At the LDA level, m-phase ZrO₂ (P21/c) containing zinc at 6.25% and tungsten at 6.25% of all cations (zero external stress, random alloy modelled by one Zr₂₈Zn₂W₂O₆₄ SQS) (remark: not checked against measurements) shows a calculated band gap (counting any defect levels) of 2.5 eV.

At the harmonic transition-state theory on optB88-vdW//rev-vdW-DF2 level, the reaction MoI4* → MoI3* + I* on Si-terminated tetragonal MoSi2(112) precovered with 8.1 Cl per nm² (1.24 nm² cell) (remark: the same calculation in rev-vdW-DF2 missed its lab check on clean surfaces' barriers; the surface itself rearranges; it may split as it lands; the layer has a lower arrangement that the search missed; the layer rearranges into a higher form than its reference, and a lower one may exist; may include a further rebuilding of the surface; no saddle, and the path may rise further; may be too fast, as any rise to the separated fragments isn't counted) shows a log10 of the forward rate constant in s⁻¹ (200 °C) of -10.4, a log10 of the forward rate constant in s⁻¹ (300 °C) of -6.6 and a log10 of the forward rate constant in s⁻¹ (400 °C) of -3.9.

According to optB86b-vdW on r2SCAN geometries, La migration by the vacancy mechanism in Hf [P63/mmc] (on Hf's site, paired with a vacancy of Hf) (remark: not checked against measurements) has a migration barrier (in all three dimensions) of 1.11 eV, a top of the highest hop in which the guest moves (above the lowest guest-vacancy pair) of 0.08 eV and a solute-vacancy binding energy (positive if they attract) of 0.48 eV.

According to r2SCAN, Rh on Sn's site in rutile SnO2 [P42/mnm] (in its lowest form at each charge) (remark: not checked against measurements) has a transition level above valence band (+1/0) of 0.49 eV, a pressure coefficient of the transition level's height above the valence band (+1/0) of 5 meV/GPa and a pressure coefficient of the transition level's depth below the conduction band (+1/0) of 48 meV/GPa.

At the r2SCAN on HSE06 geometries level, interstitial F adjacent to a F-on-O substitution in m-zirconia (charge +1, spin 1/2, on the O site with 3 Zr at a mean 2.09 Å, about C1 symmetry, nucleus: Zr with 7 O at 2.05 to 2.27 Å, 3.53 Å from the atom with the most spin) (remark: the isotropic part lacks core polarization; in a test radical the isotropic part was over 25% off the all-electron value) shows an axial ⁹¹Zr hyperfine coupling b (A∥ = a + 2b) of -0.10 MHz.

According to r2SCAN, a regular Si-O bond near the interface of amorphous La2O3 on amorphous SiO2 (2.7 Å into the amorphous SiO2 from interface 1, total charge 0, reaction: among the atoms of Si-O + HF, a step that breaks La-F, La-O, La-O, La-O, La-F, O-Si and O-H and forms La-O, La-O, La-O, La-O, La-H, O-H and Si-F) (remark: one path at one site in one model; a more direct path may be much lower; may include a change elsewhere in the stack; the top is that of the reactants' approach, before the bond breaks; not checked against measurements) has a forward barrier of 0.99 eV and a reverse barrier of 0.45 eV.

At the PBEsol level, the Si-doped Σ5 (310)[001] symmetric tilt grain boundary in bcc W (1.26 solutes per nm² of boundary) (remark: the same calculation in r2SCAN missed its lab check) shows a segregation energy from its most stable site in bulk W (negative if bound) (most stable site) of -0.95 eV.

According to r2SCAN, interstitial H (charge -1; with two electrons trapped on metals) in amorphous Ga-Zn mixed oxide with a molar Ga-to-Zn ratio of 1:1 (remark: not checked against measurements; a learned potential made the glass; without the cell's charged background, about 0.2 eV higher per unit of positive charge; with the core hole its sign may differ; some sites may ionize in a larger cell; most sites include a lasting rearrangement of the glass) has an initial-state O 1s binding-energy shift (averaged over the O other than a hydroxyl's within 4 Å of the defect, relative to the same atoms without it, mean over 33 sites) of -0.05 eV, an initial-state O 1s binding-energy shift (averaged over the O other than a hydroxyl's within 4 Å of the defect, relative to the same atoms without it, lowest of 33 sites) of -0.26 eV and an initial-state O 1s binding-energy shift (averaged over the O other than a hydroxyl's within 4 Å of the defect, relative to the same atoms without it, highest of 33 sites) of 0.21 eV.

At the DD-PBE0 on HSE06 geometries level, a La-on-Hf substitution in ordered Hf₀.₅Zr₀.₅O₂ [Pc] (polar orthorhombic phase, Hf and Zr in alternate (001) planes, charge +1, spin 1, about C1 symmetry, nucleus: Zr with 7 O at 2.03 to 2.28 Å, 8.3 Å from the atom with the most spin) (remark: a lower, rearranged state exists; the defect's images may have set the spin's place; the isotropic part lacks core polarization) shows an axial ⁹¹Zr hyperfine coupling b (A∥ = a + 2b) of -2.83 MHz.

According to r2SCAN, AuSn [P63/mmc] (NiAs-type structure, in shear on (0001) along [1-100], other stresses relaxed) has a strain normal to the plane (at 14% shear strain) of 0.7 % and a strain normal to the plane (at 17.5% shear strain) of 0.8 %.

At the rev-vdW-DF2 level, Ni(tmeda)Cl2 adsorbed on Al/Ni-terminated NiAl(110) precovered with 21.9 Ni per nm² (1.64 nm² cell, tmeda: tetramethylethylenediamine) (remark: this method missed its lab check on clean surfaces; the program warned about an electronic state; an adsorbed state may be short-lived) shows an adsorption energy (negative if bound) of -2.57 eV and a change in adsorption energy from the clean surface (positive if weaker) of -0.95 eV.

According to HSE06, the S–vacancy pair in carbon (C) [Fd3̄m] (spin magnetic moments of 0 and 1 μB in charge states 0 and -1, respectively) (remark: such values missed their lab check) has an emission width at 0 K (electron capture at charge 0) of 0.33 eV and an emission width at 0 K (hole capture at charge -1) of 0.33 eV.

According to HSE06 on r2SCAN geometries, an O atom (bonded to 2 In and 2 Zn; 2.94 Å from the defect) at an O vacancy holding two H (charge 0; as two H on metals; the missing O was bonded to 2 In and 2 Zn; nearest metals Zn at 1.8 Å, In at 2.2 Å, In at 2.4 Å, Zn at 2.6 Å and Ga at 3.3 Å) in amorphous In-Ga-Zn oxide (In:Ga:Zn = 1:1:2) (remark: such values missed their lab check; a learned potential made the glass) has a quadrupole coupling C_Q of ¹⁷O of 2.96 MHz.

According to r2SCAN ΔSCF on r2SCAN+rVV10 geometries, an In atom (bonded to 3 C, and to N of the surface) of intact adsorbed InMe3 on NH₂/NH-terminated β-Si₃N₄(101̄0) with 4.5 NH₂ nm⁻² and 4.5 NH nm⁻² (areal coverage of 0.76 per square nanometer) (remark: not checked against measurements) has a core-level In 3d5/2 binding-energy shift (relative to In bonded to 3 C in gaseous InMe3) of -2.48 eV, an initial-state part of the In 3d5/2 shift (relative to In bonded to 3 C in gaseous InMe3) of -1.31 eV and a final-state (screening) part of the In 3d5/2 shift (relative to In bonded to 3 C in gaseous InMe3) of -1.17 eV.

At the DD-PBE0 on HSE06 geometries level, interstitial Pt in 4H-silicon carbide (4H polytype, charge +1, spin 1/2, about C1 symmetry, nucleus: Pt with 3 C at 1.93 to 2.18 Å and 4 Si at 2.14 to 2.53 Å, part of the defect, 1.93 Å from the atom with the most spin) shows a net spin on the atom (in its Voronoi cell) of 0.152 electrons.

According to RPBE on rescaled PBEsol geometries, the (11 -1 1) surface of Co [Fm-3m] (unreconstructed, vicinal to (100)) (remark: not checked against measurements) has a work function of 4.3 eV.

According to r2SCAN+rVV10, the reaction OH* + MeOH → OMe* + H2O (surface group's replacement) on hydroxylated (0001) surface of hexagonal La₂O₃ with 10.0 OH groups per nm² (surface cell area 1.20 nm²) has a zero-point correction to the adsorption energy before reaction of 0.05 eV and a zero-point correction to the reaction energy (from the separated reactants to the separated products) of -0.07 eV.

According to HSE06 on r2SCAN geometries, an In atom (bonded to 5 O at 2.07 to 2.22 Å) (the higher in coupling of 2 such) in amorphous In-Zn mixed oxide with a molar In-to-Zn ratio of 5:1 (pristine structure from quench run 7) (remark: such values missed their lab check, which had only other elements; a learned potential made the glass) has a quadrupole coupling C_Q of ¹¹⁵In of 386 MHz.

According to r2SCAN with HSE06 band edges, a Se-on-O substitution in zirconium silicate (ZrSiO₄) [I4₁/amd] (remark: an unsure finite-size correction; the host's gap may be too narrow) has a transition level above valence band (+4/+3) of 1.90 eV and a transition level below conduction band (+4/+3) of 4.54 eV.

According to r2SCAN, the indium vacancy in the core of the 90° In-core Shockley partial in indium phosphide (InP) [F4̄3m] (Burgers vector 1/6⟨112⟩, line along ⟨110⟩, glide plane (111), core structure: glide set, with the double-period reconstruction, one defect per 16.7 Å of line) (remark: a neighbour fills the vacancy at the core or in the bulk) has a distance of its best site from the core's centre (charge +1) of 1.2 Å.

According to RPBE on rescaled r2SCAN geometries, a free-standing 0.92 nm thick (100) film of Mo3Si [Pm-3n] (7 atomic layers, both faces Mo/Si-terminated) (remark: this method missed its lab check on elements' work functions) has a work function of 4.45 eV.

At the r2SCAN+rVV10 on rev-vdW-DF2 geometries level, an ordered monolayer of the amine C12H27N (R-NH2 → RNH2*, R = dodecyl) on bare θ-TaN(0001), ending in Ta (5.38 molecules per nm², 2 per cell) (remark: not checked against measurements; the uncoated surface has a lower, rebuilt form) shows a reaction energy per molecule (from the uncoated surface and the gas, negative if favourable) of -2.03 eV.

At the DD-PBE0 on HSE06 geometries level, Sr on Hf's site next to Sr on Hf's site in HfO2 [Pca21] (charge 0, spin 1, about C1 symmetry, nucleus: O with 1 O at 2.07 Å, 2 Hf at 2.10 to 2.11 Å and 1 Sr at 2.32 Å, with the most spin) (remark: the electron may be partly the host's own) shows an isotropic ¹⁷O hyperfine coupling a of -27.5 MHz, an axial ¹⁷O hyperfine coupling b (A∥ = a + 2b) of -48.6 MHz, a quadrupole coupling eQVzz/h of ¹⁷O of -9.91 MHz and a net spin on the atom (in its Voronoi cell) of 0.604 electrons.

According to r2SCAN, Ag migration by the vacancy mechanism in TiSi [Pnma] (on Si's site, paired with a vacancy of Si, axes b < c < a) (remark: this method missed its lab check; an upper bound) has an activation energy of diffusion at a fixed vacancy concentration of 3.01 eV.

At the r2SCAN+rVV10 + harmonic transition-state theory on rescaled r2SCAN geometries and vibrations level, Ar diffusing interstitially in iridium monosilicide (IrSi) [Pnma] (via kick-out of Si by Ar, along the fastest diffusion direction, [010]) (remark: not checked against measurements; the small cell strains the interstitial, raising its energy; the small cell strains the saddle, raising its energy; one saddle of the network is mostly a move of host atoms, with an assumed prefactor; a lower path may have been missed; most of the impurity would be trapped at vacancies, so a measured diffusivity would be lower) shows a log10 of the diffusivity in m²/s (100 °C) of -38.4, a log10 of the diffusivity in m²/s (400 °C) of -24.5, a log10 of the diffusivity in m²/s (800 °C) of -18.1, an activation energy of diffusion (Arrhenius slope at 400 °C) of 2.31 eV and a log10 of the diffusion prefactor D0 in m²/s (400 °C) of -7.2.

According to r2SCAN+rVV10, La-substituted polar orthorhombic HfO₂ with La on 6.25% of cation sites, having compensating vacancies on 1.56% and uncompensated vacancies on 3.12% of its O sites (zero stress, single Hf₃₀La₂O₆₁ SQS cell, homogeneous polarization switching with polar and spacer layers interchanged) (remark: not checked against measurements; an electronic state is unsure) has an energy of the reversed state relative to the start, with the dopants left in place of 31.2 meV per formula unit and a spontaneous polarization (half the charge switched along c) of 51.8 μC/cm².

At the LAK on r2SCAN geometries level, a Ga atom (neighbours O at 1.93, 1.96, 1.96, 2.01 and 2.23 Å; H at 1.64 Å; nearest metal Ga at 2.90 Å; 1.64 Å from the defect) at interstitial H (charge -1; as H on metal; nearest metals Ga at 1.6 Å, Ga at 2.0 Å, Ga at 2.7 Å, Ga at 2.9 Å and Ga at 2.9 Å) in amorphous Ga2O3 (remark: such values missed their lab check; a learned potential made the glass; usually not the lowest form at this charge) shows a quadrupole coupling C_Q of ⁷¹Ga of 23.7 MHz and a field-gradient asymmetry η of 0.83.

According to PBEsol on r2SCAN geometries, vacancy-assisted Ta migration in niobium nitride (NbN) [P6̄m2] (Nb sublattice, paired with V_Nb, rich limits at the elemental references or the onset of spontaneous vacancy formation, other compounds not considered) (remark: the same calculation in r2SCAN missed its lab check; diffusion in real samples may be far faster) has an activation energy of diffusion with equilibrium vacancies (Nb-rich) of 6.87 eV and an activation energy of diffusion with equilibrium vacancies (N-rich) of 4.21 eV.

At the LAK level, a Mo(110)/monoclinic HfO₂(010)/Mo(110) heterostructure with 5.6 added O atoms per nm² and Ti replacing one Hf atom (10.5 angstrom from the electrode's outer atomic plane at interface no. 2, inside monoclinic HfO₂, bonding partners 7 O, 9.4×10¹³ per square centimetre) (remark: one site in one model; a level is partly filled, so the charge isn't a whole one) shows a number of Bader electrons that the electrode gains from the defect of -0.17 and a Bader charge of the Ti atom of 2.28 e.

According to r2SCAN, tantalum trialuminide (TaAl₃) [I4/mmm] (TiAl3-type (D022) structure, pulled in tension along [100] under a constant hydrostatic tension of 2 GPa, other stresses allowed to relax, stress and strain zeroed at the hydrostatic state) has a stiffness of the softest long-wavelength acoustic wave (at 10% tensile strain) of 43.2 GPa and a stiffness of the softest long-wavelength acoustic wave (at 12.5% tensile strain) of 24.1 GPa.

At the RPBE level, diffusion of the pair of substitutional S and a vacancy on Al sites along the Σ5 (310)[001] symmetric tilt grain boundary in θ-CuAl2 (remark: not checked against measurements) shows a migration barrier (along [001]) of 1.26 eV.

At the BEEF-vdW on rev-vdW-DF2 geometries level, an ordered monolayer of the phosphonic acid C8H19O3P (R-PO(OH)2 → RPO3H* + ½ H2, R = octyl) on bare Al(111) (4.15 molecules per nm², 2 per cell) (remark: not checked against measurements; a thicker slab binds a little more weakly) shows a reaction energy per molecule (from the uncoated surface and the gas, negative if favourable) of -2.68 eV.